Simulation summary

When LaCoGa5 (P4/mmm) is calculated with GAM, the density of states within about 0.2 eV of the Fermi energy is 0.370 states/eV per atom.
We ran PET-MAD-S 1.6 (machine-learned potential) on SnGeSi3 (R3m) and found that its Voigt–Reuss–Hill shear modulus is 39.89 GPa, its Young's modulus E in the Hill approximation is 100.7 GPa, its single-crystal elastic constant C11 is 127.3 GPa, its single-crystal elastic constant C12 is 43.89 GPa, its single-crystal elastic constant C13 is 36.16 GPa and its single-crystal elastic constant C33 is 147.1 GPa.